Eu2CuS3 (Pnma): calculated and measured properties

Density
- calculated, DFT-r2SCAN: 6.07 g/cm³
- lab: 5.85 g/cm³ (orthorhombic, X-ray density)